Simulation summary

| Compound | Space group | Theory | Elastic tensor component C44 [GPa] | ν (Hill average) | Polycrystalline longitudinal sound velocity [km/s] | S-wave velocity of the polycrystalline material [km/s] | θD from the mean sound velocity [K] |
|---|---|---|---|---|---|---|---|
| Al2In2Sc3N7 | R-3m | PET-OMat-S (machine-learned potential) | 116.6 | 0.231 | 8.057 | 4.764 | 705.0 |
| SnPtLaLi | F-43m | DFT (PBEsol) | 41.92 | 0.307 | 3.949 | 2.086 | 254.6 |
| AgAuSr | P-6m2 | PET-OMat-S (machine-learned potential) | 18.61 | 0.342 | 2.792 | 1.368 | 152.9 |
| TiLa2CaO6 | R3 | SevenNet-l3i5 (machine-learned potential) | 52.17 | 0.280 | 5.552 | 3.070 | 421.5 |